ωB97M-V//ωB97X-D3(BJ) gives gaseous Mn(NH2)(CO)3 (name: amidotricarbonylmanganese) an electronic energy of the triplet state with respect to the singlet state of 0.39 eV.